{"formula": "amorphous InGaZnO4", "case": "O atom (bonded to 3 In and 1 Zn; 3.41 Å from the defect) at interstitial H (charge -1; as a hydroxyl; nearest metals Zn at 2.6 Å, Zn at 2.7 Å, In at 2.7 Å, Ga at 3.1 Å and Ga at 3.3 Å)", "xc": "r2SCAN", "remark": "such values missed their lab check; a learned potential made the glass; metals trap two of the electrons, and in HSE06 such forms are almost never as stable as charge +1; includes a lasting rearrangement of the glass", "nuclear quadrupole coupling constant C_Q of ¹⁷O [MHz]": 0.82, "EFG asymmetry parameter η": 0.57}